First-principles data

[DFT-r2SCAN] Si dangling bond (two Si and one O back bonds) near the interface of HfO2 on Si(001) with a SiO2 interlayer, 0.6 Å into the Si from interface 1, the upper (001) face of Si against SiO2, total charge +1, reaction: Si-H → bare Si + H in a nearby bond (remark: one path at one site in one model; the products have a lower arrangement; the same calculation in HSE06 missed its lab check): energy of the final state relative to the neutral passivated site alone and a hole at the valence edge of Si = 2.00 eV